DFT results

compound & symmetry & case & functional & remark & result \\
\hline
beta-MgPd$_3$ & Pm$\bar{3}$m & - & r2SCAN + SOC & not checked against measurements & areal ballistic conductance for transport normal to the (001) plane 0.854 ×10¹⁵ S/m²; areal ballistic conductance for transport normal to the (110) plane 0.899 ×10¹⁵ S/m²; areal ballistic conductance for transport normal to the (111) plane 0.907 ×10¹⁵ S/m²; orientation-averaged ballistic conductance per unit area 0.888 ×10¹⁵ S/m² \\
3C-SiC & - & Be atom occupying a Si lattice site, defect charge -1, spin moment 1 μ$_B$, phonon-electron scattering not included & HSE06 (partly with r2SCAN force constants) + T-matrix and Boltzmann transport & the same calculation in r2SCAN missed its lab check on dopants that give free carriers; the defect's scattering is probably a little low; leaves out scattering by the defect's spin or reorientation; may not be converged in the phonon mesh; from a small supercell, whose images affect the defect strongly & defect concentration n$_d$ that lowers κ$_L$ by 10% at room temperature 9.4e+18 cm⁻³; defect concentration n$_d$ that lowers κ$_L$ by 50% at room temperature 1.4e+20 cm⁻³ \\
gaseous FeCl(CO)3 & - & name: tricarbonylchloroiron & B2GP-PLYP-D3(BJ)//ωB97X-D3(BJ) & not checked against measurements; a ground state's spin is unsure; spin-contaminated & adiabatic electron affinity E$_{ea}$ 1.98 eV \\
the aqueous cleavage of the Ge-H bond of Ge(SiH3)2F-H (a cluster model of SiGe) by water & - & 3 further explicit waters, in pure water, associative path & ωB97M-V/SMD//B3LYP-D4 & this method missed its lab check; the change with temperature is unreliable; ωB97M-V's barriers for Ge and SiGe are far above those from measured etch rates & overall free-energy barrier ΔG‡ (80 °C, largest climb from the reactants or any earlier minimum) 144.6 kJ/mol; lg(k/s⁻¹) per bond from Eyring theory in pure H2O at 80 °C -8.5; overall free-energy barrier ΔG‡ (160 °C, largest climb from the reactants or any earlier minimum) 158.0 kJ/mol; lg(k/s⁻¹) per bond from Eyring theory in pure H2O at 160 °C -6.1 \\
oxygen vacancy with 2 incorporated fluorine atoms near the interface of amorphous HfO$_2$ on amorphous InGaZn$_4$O$_7$ & - & a-HfO$_2$ side of interface 1, d = 0.2 Å & HISS & one site in one model; shallow levels aren't counted & charge state stable throughout the band gap of amorphous InGaZn$_4$O$_7$ 0.00 e \\
vanadium at the coincidence-lattice interface of copper (111) with the (0001) face of β-phase Si$_3$N$_4$ & - & areal solute density 1/0.50 nm⁻², commensurate 9:1 surface cells, θ = 0°, ε(Si$_3$N$_4$) = -0.3%, -0.3% & GGA-PBEsol & the same calculation in r2SCAN missed its lab check; an idealized interface, with no sites tried inside the Si3N4; the fracture surfaces are metastable; the conductor would break within itself first & effect of solute on work of separation, per solute atom, Rice-Wang (positive = cohesion-enhancing, negative = embrittling), Cu-side fracture surface carrying the solute 0.76 eV \\
Si0.5Ge0.5(100), with OH on each dimer's Si and H on its Ge, on alternate sides of the row & - & reaction OH* + BuSH → SBu* + H2O (BuSH = butanethiol), surface cell area 1.22 nm² & HSE06-D3(BJ)//r2SCAN+rVV10 & not checked against measurements; one random arrangement of the alloy & energy change of reaction from isolated reactants to adsorbed products -0.66 eV; E(separated products) − E(separated reactants) -0.21 eV; overall reaction energy, separated reactants to separated products (annealed surface) -0.34 eV; product desorption energy 0.45 eV \\
diffusion of the Ti self-interstitial along the (101) twin boundary in C54 TiSi2 & - & in the a<b<c setting & RPBE & not checked against measurements; may depend on the cell's width & migration activation energy E$_a$,m parallel to [$\bar{1}$01] 0.88 eV \\